First-principles data

formula, symmetry, case, theory, remark, result
trigonal HfZrC, P3m1, "(11-20) surface plane, film thickness 4.9 Å", HSE, -, computed band gap 0.0 eV
rhombohedral SrCaNI, R3m, "neutral Sr vacancy, periodic cell with 28 atoms", SOGGA, -, net spin moment of the cell 2 μB; largest spin moment on one atom 0.364 μB
trigonal MnCoGe, P31m, "neutral Co vacancy, 27-atom simulation cell, with respect to the elemental phases", MACE-MPA-0 (machine-learned potential), -, defect formation energy 0.8 eV
rhombohedral cesium dibromoiodate(I), R-3m, "(11-20) surface plane, film thickness 6.4 Å", r²SCAN, -, electron affinity 4.1 eV
LaPt4Ni, P-31m, "Ir substituting for Pt (6-fold site), 1 in 24", r2SCAN+SOC, doubtful: it includes the strain energy of another functional's geometry, substitution energy 0.9 eV
monoclinic HfSSe, P2_1/m, "2D sheet, thickness of 2 layers", DFT-LDA, -, cleavage energy 0.2 J/m2
monoclinic In3Ga4AlN8, Pm, "neutral Al-on-Ga antisite defect (site 2 of 4), 32-atom simulation cell, with respect to the elemental phases", HSE, doubtful: it includes the strain energy of another functional's geometry, defect formation energy -1.7 eV
orthorhombic Y4AsP2Sb, Cmmm, -, r²SCAN, -, energy of formation -1.7 eV/atom
tetragonal HfTiCu, I4mm, "(110) surface plane, film thickness 10.7 Å", r²SCAN, -, work function 4.0 eV
pyrite-type platinic oxide, -, "(111) surface plane, film thickness 8.5 Å", GGA-PBEsol, -, work function 6.7 eV
monoclinic La2PdIn2, C2/m, "(010) surface plane, film thickness 4.0 Å", PET-OMat-S (machine-learned potential), -, surface energy 0.8 J/m2
monoclinic Hf2SnSe6, C2/m, -, HSE06+D3, -, volume 26 Å³/atom
monoclinic AsSeCl, P2_1/m, "2D sheet, thickness of 2 layers", HSE06+D3, -, ionization energy 6.4 eV
Co4Ga3Al, P4/mmm, "(110) surface, 8.0 Å film", HISS, -, computed band gap 0.0 eV
tetragonal CeRh2Sn2, P4/nmm, "(100) surface plane, film thickness 8.8 Å", GGA-PBEsol, -, surface energy 1.1 J/m2
Ni8In2P, P4/mmm, -, HSE12s, -, density of states within about 0.4 eV of the Fermi level 0.361 states/eV per atom